We ran SOGGA on Ir7Cd (Fm-3m) (remark: doubtful) and found that its DOS within ~0.2 eV of E_F is 0.800 states/eV per atom. When ZrTaC (P21/m) is calculated with SevenNet-0 (machine-learned potential) (remark: doubtful: the cell is unstable against strain in DFT), the compression modulus is 207 GPa. We ran DFT (LDA) on NiAs-type titanium monosulfide (ε_[1-100] = -3.6%, uniaxial) (remark: without LO-TO splitting) and found that its top zone-centre optical mode is 377 cm^-1. When Ti5Pd (Cmmm) is calculated with r2SCAN+rVV10, the DOS within ~0.2 eV of E_F is 1.216 states/eV per atom. When AgZn2InSe4 (I-42m) (under biaxial strain of -1.5% in the (001) plane) is calculated with DFT-PBEsol, the lowest zone-centre optic mode frequency (negative when imaginary) is 43.36 cm^-1. When Li2ZnSnTe4 (I-42m) is calculated with PET-OMat-S (machine-learned potential), the formation energy from the elements is -0.6 eV per atom. When MgAg3 (P63/mmc) (fixed PdAg3 cell) is calculated with TASK, the DOS within ~0.2 eV of E_F is 0.222 states/eV per atom. We ran rVV10 on AlCrO2Cl2 (Pmm2) and found that its net magnetic moment μ is 0.5 Bohr magnetons per atom. When CaAu2In (I4/mmm) is calculated with HISS, the mean atomic volume is 21 Å^3/atom. We ran PBEsol+U on BaMnZnF6 (P312) and found that its effective mass of electrons is 0.52 m0. When SnCdSeTe (Pm) (fixed SnGeSeTe cell) is calculated with MS1, the DOS within ~0.2 eV of E_F is 0.203 states/eV per atom and the mean Fermi speed is 6.365 10⁵ m/s. We ran vdW-DF2 on PdSn2 (Fm-3m) and found that its DOS within ~0.2 eV of E_F is 0.503 states/eV per atom, its mean Fermi speed is 9.151 10⁵ m/s, its Voigt–Reuss–Hill shear modulus is 11.20 GPa, its modulus of elasticity (Hill average) is 31.39 GPa, its C11 is 74.38 GPa and its C12 is 42.23 GPa. When KCuCl2 (I-42d) ((001) plane strained biaxially by +1.5%, remaining dimensions unchanged) is calculated with r2SCAN+D4, the energy relative to the unstrained structure is 2.740 meV per atom and the average of the two in-plane principal stresses (tension taken as positive) is 1.186 GPa. We ran MACE-MPA-0 (machine-learned potential) on ordered Cs0.5K0.5InCl3 (R3) and found that its formation energy from the elements is -1.6 eV per atom. When Ru2Pt3 (R-3m) (under biaxial strain of +0.8% in the (0001) plane) is calculated with PET-OMat-S (machine-learned potential), the mean atomic volume is 15 Å^3/atom. When pyrite-type titanium dioxide (Pa-3) is calculated with DFT (r2SCAN), the lowest zone-centre optic mode frequency (negative when imaginary) is -236.2 cm^-1. When ordered Zn0.5Cd0.5SnO3 (R3) is calculated with DFT-PBEsol, the effective mass of electrons is 0.17 m0. We ran DFT (r2SCAN) on Hf2VMo2 (R-3m) (ε_[11-20] = +2.4%, uniaxial) and found that its DOS within ~0.2 eV of E_F is 1.026 states/eV per atom, its energy relative to the unstrained structure is 3.412 meV per atom and its σ (uniaxial, tension positive) is 2.752 GPa. When ordered Ga0.6Al0.4As0.2Sb0.8 (Imm2) (under uniaxial strain of +1.5% in the [010] direction, other dimensions fixed) is calculated with evGW0@r2SCAN, the theoretical minimum direct band gap is 1.014 eV. We ran WC on Sc3InN4 (Pm-3m) (-2% uniaxial strain along [111]) and found that its theoretical minimum direct band gap is 0.539 eV. When TaWRu (Amm2) is calculated with hybrid DFT (HSE06), the theoretical bandgap is 0.0 eV. When Nb4B2SnTe (P-6m2) (under uniaxial strain of +2.4% in the [11-20] direction, other dimensions fixed) is calculated with DFT-PBEsol, the DOS within ~0.2 eV of E_F is 0.414 states/eV per atom, the energy relative to the unstrained structure is 6.625 meV per atom and the σ (uniaxial, tension positive) is 5.542 GPa. We ran AM05 on Cu3Se2 (R32) and found that its DOS within ~0.4 eV of E_F is 0.670 states/eV per atom. We ran hybrid DFT (HSE06) on CaCoPtO6 (P312) and found that its mean atomic volume is 12 Å^3/atom.